First-principles data

TlInTe (No. 12), lattice fixed to that of TlInSe by DFT-PBEsol -> density of states within about 0.2 eV of the Fermi level 0.332 states/eV per atom
HfWTi2Si4 (Pmm2), at 12 GPa by DFT (r2SCAN) -> density of states within about 0.2 eV of the Fermi level 0.389 states/eV per atom
Ir5CoAl4 (P4/mmm), at 5 GPa by DFT (r2SCAN) -> density of states within about 0.2 eV of the Fermi level 0.270 states/eV per atom, spin polarisation near the Fermi level -33.44 %, largest spin moment on one atom 2.180 μB
CVMo (No. 156) by AM05 -> density of states within about 0.2 eV of the Fermi level 0.552 states/eV per atom
GeSi<sub>8</sub>C (No. 160), -4.5% uniaxial deformation along [11-20], cell otherwise fixed by GFN1-xTB (tight binding) -> density of states within about 0.2 eV of the Fermi level 0.082 states/eV per atom, energy relative to the unstrained cell 17.87 meV/atom, uniaxial stress, positive in tension -7.539 GPa
ordered ScSn<sub>0.75</sub>Ge<sub>0.25</sub> (No. 25), lattice fixed to that of Sc<sub>4</sub>Ga<sub>3</sub>Ge by DFT-PBEsol -> density of states within about 0.2 eV of the Fermi level 0.503 states/eV per atom
Co<sub>4</sub>Au<sub>5</sub> (No. 139) by DFT (r2SCAN) -> density of states within about 0.2 eV of the Fermi level 0.645 states/eV per atom, largest spin moment on one atom 2.013 μB
AuCu3-type LaSn<sub>3</sub> by DFT (LDA) (remark: doubtful) -> density of states within about 0.2 eV of the Fermi level 0.581 states/eV per atom